crystal, space group, case, theory, remark, result
Hf2SSeTe2, Pmm2, -, r2SCAN meta-GGA, doubtful, refractive index at 589 nm 3.374
Cr5Cu, P4/mmm, -, HSE06 hybrid DFT, -, formation energy 1.16 eV per atom
MgCdZnPbS4, I-4, -, r2SCAN meta-GGA, -, electron effective mass 0.56 electron masses
YbMn2Ge2, I4/mmm, -1.6% biaxial strain in the (001) plane, r2SCAN meta-GGA, not the ground state; 4f moments left out, magnetic moment 1.50 μB per atom
ordered InP0.2As0.8, Imm2, "+2.25% biaxial strain in the (100) plane, other dimensions held", r2SCAN meta-GGA, -, "energy relative to the unstrained cell 11.77 meV/atom; mean in-plane stress, positive in tension 2.865 GPa"
CBrN, I4mm, -, r²SCAN+D3(BJ), -, volume 26.1 Å³ per atom
SrAl2As2, R-3m, -, r2SCAN meta-GGA, -, volume 24.8 Å³ per atom
CaRh3Sn2, P6/mmm, -, HSE06 hybrid DFT, -, calculated band gap 0.00 eV
CaAuBi, P6_3/mmc, -, DFT-LDA, -, calculated band gap 0.00 eV
ZrSnSe2Te2, P-3m1, on the lattice of ZrPtSe2Te2, r²SCAN+D3(BJ), -, density of states within about 0.2 eV of the Fermi level 0.257 states/eV per atom
MnAuSe4, P2/m, spins 120° spiral, HSE06 hybrid DFT, -, largest spin moment on one atom 3.717 μB
Hf6PtSn, P3, -, PET-MAD-S 1.6 (machine-learned potential), -, bulk modulus 111 GPa
Mo5Sn, Cmmm, -, r2SCAN meta-GGA, -, density of states within about 0.2 eV of the Fermi level 0.871 states/eV per atom
Y2TaCo2, Immm, -, PET-OMat-S (machine-learned potential), -, formation energy -0.18 eV per atom
SrCd2Sn2, P2_1/m, on the lattice of SrZn2Sn2, PET-OMat-S (machine-learned potential), -, shear modulus (Hill average) 16.79 GPa; Young's modulus (Hill average) 47.02 GPa; Poisson's ratio (Hill average) 0.401; longitudinal speed of sound in a polycrystal 3.722 km/s; transverse speed of sound in a polycrystal 1.516 km/s; elastic Debye temperature 174.8 K
Co5In2Ni, R3m, -2% biaxial strain in the (10-10) plane, HISS, "doubtful: the cells may be in different spin or electronic states, so their differences needn't come from the stated change", magnetic moment 1.31 μB per atom